Simulation summary

crystal & space group & theory & D_calc [g/cm³] & energy relative to competing phases [meV atom⁻¹] \\
\hline
BaLaSmCuO₅ & Cmmm, #65 & r2SCAN+U & 7.16 & 7 \\